First-principles data

Ba3 O7 V2 (I4/mmm), (0 0 1) facet by r2SCAN+rVV10 -> E_surf 0.54 J m-2